DFT results

- a-Zn₀.₇₇Ge₀.₂₃Ox: DFT (r2SCAN) (remark: a learned potential made the glass) static k value 11.9
- amorphous silicon-nitrogen (62 at.% Si and 38 at.% N, mass density 2.360 g cm⁻³): r²SCAN+rVV10 (remark: a learned potential made the glass) elastic modulus (E) 146 GPa, mean coordination 3.53, average bond length 1.993 Å, E_form -0.543 eV/atom, scalar pressure -6.8 GPa
- a-Si₀.₆₅Sr₀.₁₆Ge₀.₁Mg₀.₀₉Ox: r²SCAN with HSE06's shift (remark: a learned potential made the glass) theoretical optical band gap (Tauc) 5.80 eV, index of refraction at 633 nm 1.566
- amorphous silicon lanthanum oxynitride (Si₀.₇₈La₀.₂₂O₁.₄₇N₀.₂₈): r²SCAN with HSE06's shift (remark: a learned potential made the glass) theoretical optical band gap (Tauc) 5.50 eV, index of refraction at 633 nm 1.710
- a-Al₀.₄Ta₀.₄Ti₀.₂Ox: r²SCAN+rVV10 (remark: a learned potential made the glass) dens. 5.601 g/cm³, elastic modulus (E) 115 GPa, average cation coordination number 5.18, average bond length 1.905 Å, E_form -3.13 eV/atom
- amorphous As24Ge11.5S64.5: hybrid DFT (HSE06) (remark: a learned potential made the glass) theoretical bandgap without tail states 2.92 eV
- amorphous Al51Hf25Zr24 oxide: DFT (r2SCAN) (remark: a learned potential made the glass) static k value 15.6
- amorphous Ge18Si6S44Te32: r²SCAN with HSE06's shift (remark: a learned potential made the glass) index of refraction at 1550 nm 2.818